Fm-3m Co2MnSi(110) on Fd-3m YPt2(110) by r²SCAN+rVV10 → work of separation 3.32 J/m², shortest distance across 2.42 Å, contact potential 0.356 eV
cubic Ca(111) on an orthorhombic LaYO3(100) substrate, coincidence cell 2 by r²SCAN+rVV10 (remark: this method failed a lab check: work of separation) → work of separation 1.21 J/m²